Calculated properties

Calculations on Bi3OTe3 (P6_3/m, hexagonal) with r²SCAN+rVV10 yield a volume of 32.4 Å³/atom.